Simulation summary

Au3Sn2In [P-6m2] by PET-OMat-S (machine-learned potential) → formation energy 0.0 eV per atom
MgLuAu2Zn2 [P-3m1] by DFT-LDA → formation energy -0.6 eV per atom
CoSnCl5F [P1] by DFT (PBEsol) → formation energy -1.0 eV per atom
D022 WNi3 by DFT (PBEsol) → formation energy -0.1 eV per atom
LaAu4ZnIn [I-4m2] by GAM → formation energy -0.3 eV per atom
Ba2P [Pnnm] by DFT (PBEsol) → formation energy -0.8 eV per atom
KIBr [C2/m] by PET-OMAD-S (machine-learned potential) → formation energy -1.2 eV per atom
Sr2MgZn [R3m] by PET-OMat-S (machine-learned potential) → formation energy -0.1 eV per atom
SrCd4 [I4/mmm] by HSE06 hybrid DFT → formation energy -0.2 eV per atom
Ga3AlPN3 [Pm] by r2SCAN meta-GGA → formation energy -0.6 eV per atom
Sc2Co5IrB4 [Cmmm] by LAK (remark: doubtful: it includes the strain energy of another functional's geometry) → formation energy -0.3 eV per atom
Be2GeSiP4 [I-4] by SG4 → formation energy -0.3 eV per atom
Ga4AsP2Sb [I-4] by AM05 → formation energy -0.3 eV per atom
BaCaZnSn [F-43m] by HSE06 hybrid DFT (remark: doubtful: it includes the strain energy of another functional's geometry) → formation energy -0.5 eV per atom
Fr2Na3Br4Cl [C2/m] by DFT (PBEsol) → formation energy -1.7 eV per atom
TaMoIr2 [Cmmm] by MS-B86bl → formation energy -0.5 eV per atom